Calculations on Fe2P-type Pd$_2$Si (0001) on orthorhombic CaSc$_2$O$_4$ (100) with r2SCAN+rVV10 yield a shortest film–substrate distance of 1.72 Å and an interface dipole of 1.95 eV.
With r2SCAN+rVV10, we obtain for rhombohedral InSe (0001) on cubic C (110) a shortest film–substrate distance of 3.16 Å.
With r2SCAN+rVV10, we obtain for cubic Fe (100) on cubic SrTe (100) a shortest film–substrate distance of 2.92 Å and an interface dipole of 1.02 eV.
Calculations on tetragonal Zr$_2$Ni (110) on hexagonal BN (0001) with r2SCAN+rVV10 yield a shortest film–substrate distance of 2.42 Å and an interface dipole of 0.65 eV.
Calculations on hexagonal Zr (10$\bar{1}$1) on cubic Y$_3$Al$_5$O$_{12}$ (110) with r2SCAN+rVV10 yield a shortest film–substrate distance of 2.04 Å.
With r2SCAN+rVV10, we obtain for cubic NiAl (110) on orthorhombic Cu$_3$AsS$_4$ (010) a shortest film–substrate distance of 2.20 Å and an interface dipole of -0.22 eV.
With r2SCAN+rVV10, we obtain for hexagonal Ho (10$\bar{1}$0) on chalcopyrite CaGeN$_2$ (100) a shortest film–substrate distance of 2.11 Å and an interface dipole of 0.66 eV.
Calculations on face-centered cubic Pb (110) on cubic CoO (100) with r2SCAN+rVV10 yield a shortest film–substrate distance of 2.85 Å and an interface dipole of 0.20 eV.
With r2SCAN+rVV10, we obtain for orthorhombic Cr$_3$C$_2$ (001) on cubic RuS$_2$ (100) a shortest film–substrate distance of 2.14 Å and an interface dipole of 0.33 eV.
With r2SCAN+rVV10, we obtain for cubic NdSe (100) on tetragonal Ba$_2$CaWO$_6$ (110) a shortest film–substrate distance of 2.55 Å and an interface dipole of 0.28 eV.
Calculations on tetragonal Zr$_9$S$_2$ (001) on tetragonal Cu$_2$HgSiTe$_4$ (001) with r2SCAN+rVV10 yield a shortest film–substrate distance of 2.54 Å and an interface dipole of -0.89 eV.
Calculations on Fm-3m YSb(100) on Imma Zn2SnO4(001) [spinel (100)] with r2SCAN+rVV10 yield a shortest film–substrate distance of 2.15 Å and an interface dipole of 0.09 eV.
With r2SCAN+rVV10, we obtain for orthorhombic PtSi (101) on zircon-type HfSiO$_4$ (101) a shortest film–substrate distance of 1.70 Å and an interface dipole of 0.78 eV.
Calculations on cubic TiC (100) on tetragonal PtS (101) with r2SCAN+rVV10 yield a shortest film–substrate distance of 1.74 Å and an interface dipole of -0.49 eV.
Calculations on cubic BaZrO$_3$ (100) on orthorhombic Sr$_2$In$_2$O$_5$ (100) with r2SCAN+rVV10 yield a shortest film–substrate distance of 1.94 Å.
Calculations on tetragonal CuAl$_2$ (101) on cubic BaS (100) with r2SCAN+rVV10 yield a shortest film–substrate distance of 2.25 Å and an interface dipole of 2.38 eV.
Calculations on tetragonal CoSn$_2$ (110) on orthorhombic PtF$_4$ (010) with r2SCAN+rVV10 yield a shortest film–substrate distance of 1.98 Å and an interface dipole of -5.52 eV.
With r2SCAN+rVV10, we obtain for Pm-3m Fe4N(100) on Pnma Sb2S3(100) a shortest film–substrate distance of 2.22 Å and an interface dipole of 0.08 eV.
With r2SCAN+rVV10, we obtain for Pna21 LiB3O5(210) on P41212 SiO2(101) a shortest film–substrate distance of 1.33 Å.
With r2SCAN+rVV10, we obtain for tetragonal BaMoO$_4$ (001) on tetragonal Si$_3$Ge (110) [diamond structure (100)] a shortest film–substrate distance of 1.67 Å and an interface dipole of -1.50 eV.
Calculations on tetragonal AlInAs$_2$ (112) [zincblende (110)] on SiO$_2$ (100) [P4$_1$2$_1$2] with r2SCAN+rVV10 yield a shortest film–substrate distance of 1.73 Å.
Calculations on tetragonal ZrSiS (001) on cubic KHgF$_3$ (100) with r2SCAN+rVV10 yield a shortest film–substrate distance of 2.04 Å and an interface dipole of 0.63 eV.
With r2SCAN+rVV10, we obtain for C11b TaNi$_2$ (001) on cubic CdSe (100) a shortest film–substrate distance of 2.47 Å and an interface dipole of -1.10 eV.
Calculations on tetragonal Nb$_3$B$_2$ (110) on tetragonal InGaSb$_2$ (100) [zincblende (110)] with r2SCAN+rVV10 yield a shortest film–substrate distance of 2.63 Å and an interface dipole of 0.50 eV.
Calculations on MgCu2-type HfMo$_2$ (100) on orthorhombic TiP$_2$S$_6$ (100) with r2SCAN+rVV10 yield a shortest film–substrate distance of 2.32 Å and an interface dipole of -1.71 eV.
With r2SCAN+rVV10, we obtain for tetragonal MnPd (001) on tetragonal AgLaOS (001) a shortest film–substrate distance of 2.67 Å and an interface dipole of 0.67 eV.
Calculations on P-6m2 LiPd(0001) on Pnna GeAsSe(001) with r2SCAN+rVV10 yield a shortest film–substrate distance of 2.33 Å and an interface dipole of -1.13 eV.
Calculations on cubic ThN (100) on monoclinic Zn$_2$V$_2$O$_7$ (110) with r2SCAN+rVV10 yield a shortest film–substrate distance of 2.31 Å and an interface dipole of -2.68 eV.
Calculations on cubic ZrRh$_3$ (100) on orthorhombic Zn$_2$SnO$_4$ (001) [spinel (100)] with r2SCAN+rVV10 yield a shortest film–substrate distance of 2.03 Å and an interface dipole of 0.69 eV.
Calculations on hexagonal LaZn$_5$ (10$\bar{1}$0) on tetragonal AlInP$_2$ (112) [zincblende (110)] with r2SCAN+rVV10 yield a shortest film–substrate distance of 2.40 Å and an interface dipole of -0.59 eV.
With r2SCAN+rVV10, we obtain for P6/mmm LaCu2(0001) on P-3m1 Ge2Sb2Te5(0001) a shortest film–substrate distance of 3.31 Å and an interface dipole of -1.34 eV.
With r2SCAN+rVV10, we obtain for tetragonal Fe$_2$B (001) on trigonal MgI$_2$ (0001) a shortest film–substrate distance of 3.80 Å and an interface dipole of 0.27 eV.